Calculated properties

SnGeSiS6 in P6322 | r2SCAN+rVV10 | density: 3.38 g/cm³ | energy above competing phases: 118 meV/atom | cohesive energy: 3.86 eV/atom
BaAgNiMn3F11 in R3c | r2SCAN meta-GGA | density: 4.96 g/cm³ | energy above competing phases: 63 meV/atom | cohesive energy: 4.49 eV/atom